First-principles data

[DFT (PBEsol)] CoNiGeSi (#99): mean Fermi velocity = 3.526 10⁵ m/s